At the r²SCAN+D3(BJ) level, ordered SnS₁.₂₅Se₀.₇₅ [Pm, no. 6] (Pm order with 46% unlike pairs) shows an energy measured from that of the Pm ordering with an unlike-pair fraction of 50% of 0.663 meV per atom.